{"formula": "H4MnO2Br2", "sg": "C2/m", "xc": "GGA-PBEsol", "remark": "not the ground state", "largest spin moment on one atom [μB]": 4.336}
{"formula": "orthorhombic MgSnO2", "sg": "Aem2, no. 39", "case": "free-standing 2D crystal, 2 layers", "xc": "HSE06@PBE", "computed smallest direct gap [eV]": 2.607}